Calculated properties

| Crystal | Symmetry | Case | Theory | Calculated band gap E_g [eV] | expt. |
|---|---|---|---|---|---|
| stannite copper zinc tin sulfide | - | under uniaxial strain of +3% in the [100] direction | DFT (PBEsol) | 0.0 | - |
| GaSe | R-3m | on the lattice of GaS | r2SCAN+D3(BJ) | 1.4 | unstrained GaSe (phase not stated): band gap = 2.0 eV |
| digallium triselenide | I4_1md | -1.2% (001) biaxial strain | PBEsol+D3(BJ) | 1.6 | unstrained Ga2Se3 (β, Cc): band gap = 1.98 eV (300 K, indirect, optical absorption) |
| In2AlGaP3As | Cm | +0.5% (010) biaxial strain | DD-r2SCANH | 1.8 | - |
| Sn2PbSi | P-6m2 | keeping the Sn2GeSi lattice | DFT (LDA) | 0.0 | - |
| stannite Cu2HgGeS4 | I-42m | - | hybrid DFT (HSE06) | 1.2 | Cu2HgGeS4 (high-temperature orthorhombic, Pmn21): band gap = 1.6 eV |
| HfZrZnIn | I4/mmm | - | r2SCAN+rVV10 | 0.0 | - |
| ScPt2Zn | I4/mmm | - | HSE12s | 0.0 | - |
| HfSnSe4 | C2/m | - | OFR2 | 0.0 | - |
| Pb3Cd2S5 | R-3m | - | LDA (VWN) | 0.8 | - |
| ordered PtSe0.75S1.25 | Pm | - | rVV10 | 0.2 | - |
| ordered W0.5Mo0.5Ge2 | C2/m | - | HSE03 | 0.0 | - |